When KNa8O3S9V3 (Cc) is calculated with HSE06, the D_calc is 2.23 g/cm^3 and the signed distance to the hull of all other phases (positive above) is 6 meV per atom. When the nickel germanide Ni3Ge2 (Cmcm) is calculated with r2SCAN, the D_calc is 8.76 g/cm^3, the signed distance to the hull of all other phases (positive above) is 25 meV per atom, the E_coh is 4.59 eV atom⁻¹ and the D(EF) is 0.35 per eV per atom.